Simulation summary

Calculations on GeTe4Zr (Cmc2_1) with r2SCAN meta-GGA yield a volumetric mass density of 5.93 g/cc, an E_compound − E_competing phases of -35 meV per atom and a cohesive energy of 3.71 eV atom⁻¹.
Calculations on AlH6La (R-3m) with r2SCAN meta-GGA yield a volumetric mass density of 3.69 g/cc, an E_compound − E_competing phases of -52 meV per atom and a cohesive energy of 3.12 eV atom⁻¹.
Calculations on MnCrGeO6 (Pna21) with r²SCAN+U yield a volumetric mass density of 5.51 g/cc and an E_compound − E_competing phases of 49 meV per atom.
With r²SCAN+rVV10, we obtain for MgO12Rb2Sb4 (C2/m) a volumetric mass density of 4.60 g/cc and a cohesive energy of 4.43 eV atom⁻¹.
With r2SCAN meta-GGA, we obtain for Mn2ThZn2 (I4/mmm) a volumetric mass density of 8.15 g/cc, an E_compound − E_competing phases of 40 meV per atom, a cohesive energy of 3.22 eV atom⁻¹ and a Fermi-level density of states of 0.71 per eV per atom.
In experiments on GdAlO3 (perovskite, Pnma), the density is 7.4 g/cm³ (theoretical full density). Calculations on GdAlO3 (R-3c) with DFT (PBE) yield a volumetric mass density of 7.30 g/cc, an E_compound − E_competing phases of 22 meV per atom and a cohesive energy of 6.53 eV atom⁻¹.
With r2SCAN meta-GGA, we obtain for MgYZn (P-62m) a volumetric mass density of 4.37 g/cc, an E_compound − E_competing phases of -18 meV per atom, a cohesive energy of 2.75 eV atom⁻¹ and a Fermi-level density of states of 0.71 per eV per atom.
When Cs2S3 (Cmc21) is measured, the density is 3.47 g/cm³. Calculations on Cs2S3 (dicesium trisulfide) (Cmc2_1) with DFT (PBE) yield a volumetric mass density of 3.26 g/cc, an E_compound − E_competing phases of -16 meV per atom and a cohesive energy of 2.96 eV atom⁻¹.
Calculations on NaF·3H2O (Imm2) with r²SCAN+rVV10 yield a volumetric mass density of 1.81 g/cc, an E_compound − E_competing phases of 31 meV per atom and a cohesive energy of 3.62 eV atom⁻¹.
Calculations on GdBeB (P-6m2) with r2SCAN meta-GGA yield a volumetric mass density of 6.75 g/cc, a cohesive energy of 4.86 eV atom⁻¹ and a Fermi-level density of states of 0.40 per eV per atom.
Calculations on NaSrSb (Pnma) with r2SCAN meta-GGA yield a volumetric mass density of 4.01 g/cc, an E_compound − E_competing phases of 7 meV per atom and a cohesive energy of 2.83 eV atom⁻¹.
Calculations on Mg2NaPt (Fm-3m) with r2SCAN meta-GGA yield a volumetric mass density of 6.14 g/cc, a cohesive energy of 2.97 eV atom⁻¹ and a Fermi-level density of states of 0.38 per eV per atom.
With r²SCAN+rVV10, we obtain for Mn2OPRb (I4mm) a volumetric mass density of 4.17 g/cc, an E_compound − E_competing phases of 163 meV per atom and a cohesive energy of 3.91 eV atom⁻¹.
Calculations on B3CoTi (Cmcm) with r2SCAN meta-GGA yield a volumetric mass density of 5.66 g/cc, an E_compound − E_competing phases of 34 meV per atom, a cohesive energy of 6.35 eV atom⁻¹ and a Fermi-level density of states of 0.18 per eV per atom.
Calculations on Co2CsO4 (I-4) with r2SCAN meta-GGA yield a volumetric mass density of 3.90 g/cc, an E_compound − E_competing phases of 141 meV per atom and a cohesive energy of 4.36 eV atom⁻¹.
In the lab, CoF3 (hexagonal, R-3c) shows a density of 3.88 g/cm³. Calculations on CoF3 (I4/mcm) with r²SCAN+U yield a volumetric mass density of 3.49 g/cc.
Calculations on MnO(SO4)·H2O (C2/m) with r2SCAN meta-GGA yield a volumetric mass density of 2.90 g/cc, an E_compound − E_competing phases of 57 meV per atom and a cohesive energy of 4.18 eV atom⁻¹.
Calculations on Rb3Mn2As2F13 (C2/m) with r²SCAN+U yield a volumetric mass density of 4.00 g/cc.
Calculations on Ag3Bi2Rb3 (R-3m) with r²SCAN+rVV10 yield a volumetric mass density of 6.13 g/cc and a cohesive energy of 2.44 eV atom⁻¹.
Calculations on CoCu4 (R-3m) with r2SCAN meta-GGA yield a volumetric mass density of 9.16 g/cc, an E_compound − E_competing phases of 62 meV per atom, a cohesive energy of 4.00 eV atom⁻¹ and a Fermi-level density of states of 0.43 per eV per atom.
Experiment gives Na2SiO3 (Cmc21) a density of 2.614 g/cm³. Calculations on Na2SiO3 (sodium metasilicate) (Cmc2_1) with r2SCAN meta-GGA yield a volumetric mass density of 2.65 g/cc, an E_compound − E_competing phases of -52 meV per atom and a cohesive energy of 5.11 eV atom⁻¹.
Calculations on C4V5 (I4/m) with DFT (PBEsol) yield a volumetric mass density of 5.83 g/cc and a Fermi-level density of states of 0.64 per eV per atom.
Experiment gives BaZrO3 (Pm-3m) a density of 6.26 g/cm³ (pycnometry). Calculations on BaZrO3 (barium zirconate) (Imma) with r²SCAN+rVV10 yield a volumetric mass density of 6.23 g/cc, an E_compound − E_competing phases of -54 meV per atom and a cohesive energy of 7.02 eV atom⁻¹.
With r2SCAN meta-GGA, we obtain for α-IrSn4 a volumetric mass density of 9.49 g/cc, an E_compound − E_competing phases of 13 meV per atom, a cohesive energy of 4.20 eV atom⁻¹ and a Fermi-level density of states of 0.25 per eV per atom.
Experiment gives CoSbTe (marcasite type, Pnnm) a density of 8.11 g/cm³ (298 K, X-ray density). Calculations on CoSbTe (P2_13) with r2SCAN meta-GGA yield a volumetric mass density of 8.39 g/cc, an E_compound − E_competing phases of 43 meV per atom and a cohesive energy of 3.32 eV atom⁻¹.
Calculations on CsAgCl2 (I-42d) with r2SCAN meta-GGA yield a volumetric mass density of 4.10 g/cc and an E_compound − E_competing phases of 36 meV per atom.
Calculations on Al(OH)2Br·2H2O (C2/c) with r²SCAN+rVV10 yield a volumetric mass density of 2.28 g/cc, an E_compound − E_competing phases of 3 meV per atom and a cohesive energy of 4.05 eV atom⁻¹.
Measurements on AlNa3P2 (Ibam) find a density of 1.94 g/cm³ (orthorhombic, calculated from X-ray cell). Calculations on AlNa3P2 (Ibam) with DFT (PBE) yield a volumetric mass density of 1.91 g/cc, an E_compound − E_competing phases of -68 meV per atom and a cohesive energy of 2.81 eV atom⁻¹.
With DFT (PBEsol), we obtain for CoTi2 (I4/mcm) a volumetric mass density of 5.97 g/cc and a Fermi-level density of states of 1.38 per eV per atom.
Calculations on LaLiO2 (Cmcm) with r2SCAN meta-GGA yield a volumetric mass density of 5.26 g/cc, an E_compound − E_competing phases of 100 meV per atom and a cohesive energy of 5.74 eV atom⁻¹.
Calculations on KIF6 (potassium hexafluoroiodate) (Pmn2_1) with r2SCAN meta-GGA yield a volumetric mass density of 3.09 g/cc and a cohesive energy of 2.97 eV atom⁻¹.
With r2SCAN meta-GGA, we obtain for NaEuMo2O8 (sodium europium molybdate) (I-4m2) a volumetric mass density of 4.59 g/cc, an E_compound − E_competing phases of 52 meV per atom and a cohesive energy of 5.53 eV atom⁻¹.